Calculated properties

NaPbIrH6 (P3m1, #156); LDA; calculated band gap 1.75 eV
LiTiPdAl (F-43m, #216); sX-LDA; calculated band gap 0.54 eV
ceria (CeO2), (110) plane strained biaxially by -1.5%; HSE06; calculated band gap 3.53 eV; vs experiment: unstrained CeO2 (cubic, Fm-3m): band gap = 3.2 eV
NaICl2 (P6_3/mmc, #194); HSE06; calculated band gap 2.58 eV
AuCuAl2O4 (P-6m2, #187), at the lattice parameters of AuCuGa2O4; SCAN0; calculated band gap 3.11 eV
Pb2CdTeO6 (Fm-3m, #225); HSE06; calculated band gap 3.54 eV
Ag2NiCu (P4/mmm, #123); HSEsol; calculated band gap 0.00 eV
VMo3Ru4 (P-6m2, #187); WC; calculated band gap 0.00 eV